| compound | symmetry | method | formation enthalpy [eV atom⁻¹] |
|---|---|---|---|
| Cd2TiTe4 | I-4 | r2SCAN+rVV10 | -0.50 |